First-principles data

Ba2PtPd3Ga4 [C222]
functional: PBEsol
density of states within about 0.4 eV of the Fermi level: 0.533 states/eV per atom

Hf3C2Sn [P63/mmc], neutral interstitial B, 36-atom host supercell
functional: r2SCAN+SOC
density of states within about 0.4 eV of the Fermi level: 0.279 states/eV per atom

BaPt2Al2 [P4/nmm]
functional: optB88-vdW
density of states within about 0.4 eV of the Fermi level: 0.559 states/eV per atom

Bi2Te3-type indium sesquitelluride [R-3m]
functional: optB88-vdW
density of states within about 0.4 eV of the Fermi level: 0.402 states/eV per atom

NbW2Mo5 [I4/mmm], neutral W vacancy, 32-atom cell
functional: r2SCAN+D3(BJ)
density of states within about 0.4 eV of the Fermi level: 0.577 states/eV per atom

ZrNiGe2 [P4/nmm]
functional: BLYP
density of states within about 0.4 eV of the Fermi level: 0.646 states/eV per atom

CsAgF3 [I4/mcm]
functional: rSCAN
density of states within about 0.4 eV of the Fermi level: 0.258 states/eV per atom

Pt3Cu2Al10 [I4/mmm], Zn dopant on a Cu site, substituted fraction x = 1/4
functional: r2SCAN+rVV10
density of states within about 0.4 eV of the Fermi level: 0.344 states/eV per atom

ZrMoCN [P3], Sn dopant on a Zr site (3-fold site), substituted fraction x = 1/9
functional: HSE12s
density of states within about 0.4 eV of the Fermi level: 0.309 states/eV per atom

Ca2AgSi3 [Fmmm], Pd dopant on an Ag site, substituted fraction x = 1/4
functional: HSE06
density of states within about 0.4 eV of the Fermi level: 0.171 states/eV per atom

Ba2Au3Ge [Pmm2]
functional: r2SCAN+D3(BJ)
density of states within about 0.4 eV of the Fermi level: 0.491 states/eV per atom

HfIr5Al4 [P4/mmm]
functional: BEEF-vdW
remark: doubtful
density of states within about 0.4 eV of the Fermi level: 0.213 states/eV per atom

Ca2IrNi4Sb3 [C222], Cu dopant on a Ni site (site 3 of 3), substituted fraction x = 1/12
functional: HSE06
density of states within about 0.4 eV of the Fermi level: 0.542 states/eV per atom

W3GaAl3Ge2 [C2]
functional: optB88-vdW
density of states within about 0.4 eV of the Fermi level: 0.360 states/eV per atom

PdCuSn [P4/nmm]
functional: LAK
remark: doubtful
density of states within about 0.4 eV of the Fermi level: 0.442 states/eV per atom

La4SbN2 [P21/m], neutral vacant Sb site, 28-atom host supercell
functional: r2SCAN+SOC
density of states within about 0.4 eV of the Fermi level: 0.680 states/eV per atom

AgCu3Zn4 [P4/mmm]
functional: vdW-DF3-opt2
density of states within about 0.4 eV of the Fermi level: 0.252 states/eV per atom

nickel bismuthide [Cmcm]
functional: BEEF-vdW
density of states within about 0.4 eV of the Fermi level: 0.637 states/eV per atom

AuAg2GeSe4 [I-4], Li substituting for Ag (site 2 of 2), 1 in 8
functional: HSE06
density of states within about 0.4 eV of the Fermi level: 0.456 states/eV per atom

Ni2AgIn [P-6m2], Zn dopant on an In site (9-fold site), substituted fraction x = 1/9
functional: HSE06
density of states within about 0.4 eV of the Fermi level: 0.466 states/eV per atom

Y2AuZn [P4/mmm], Pd dopant on an Au site, substituted fraction x = 1/8
functional: rev-vdW-DF2
density of states within about 0.4 eV of the Fermi level: 0.727 states/eV per atom

Ca3LaNi8 [R3m], neutral vacant Ca site (next to 1 Ca, 3 La and 12 Ni), 36-atom host supercell
functional: r2SCAN+rVV10
density of states within about 0.4 eV of the Fermi level: 0.780 states/eV per atom

Si3C2Sn [P3m1], P substituting for C (site 2 of 4), 1 in 12
functional: HSE06
density of states within about 0.4 eV of the Fermi level: 0.072 states/eV per atom

Sn5Ge7 [P3], As dopant on a Ge site (next to 4 Sn), substituted fraction x = 1/21
functional: r2SCAN+rVV10
density of states within about 0.4 eV of the Fermi level: 0.181 states/eV per atom

Ba2AuIn3Al4 [P-4m2], neutral vacant Ba site, 30-atom host supercell
functional: PBEsol
density of states within about 0.4 eV of the Fermi level: 0.404 states/eV per atom

CrPd2Au [P4/mmm]
functional: AM05
density of states within about 0.4 eV of the Fermi level: 0.995 states/eV per atom
spin polarisation near the Fermi level: 70.48 %
largest spin moment on one atom: 3.216 μB

Hf2PdSi2 [C2/m], Ge dopant on a Si site (next to 5 Hf, 3 Pd and 1 Si), substituted fraction x = 1/12
functional: r2SCAN
density of states within about 0.4 eV of the Fermi level: 0.383 states/eV per atom

La2Ni3P4 [P-4m2]
functional: r2SCAN+rVV10
density of states within about 0.4 eV of the Fermi level: 0.384 states/eV per atom

TiV7 [R-3m]
functional: PBEsol
density of states within about 0.4 eV of the Fermi level: 1.670 states/eV per atom

ordered Zr2Ge0.5Si0.5 [P4/mcc]
functional: PBEsol
density of states within about 0.4 eV of the Fermi level: 0.594 states/eV per atom

Sc10Ge3Te3 [P-62m], Zr dopant on a Sc site (next to 3 Ge, 10 Sc and 2 Te), substituted fraction x = 1/20
functional: BLYP
density of states within about 0.4 eV of the Fermi level: 0.819 states/eV per atom

Ta2NbW9 [Immm]
functional: SOGGA11
density of states within about 0.4 eV of the Fermi level: 0.429 states/eV per atom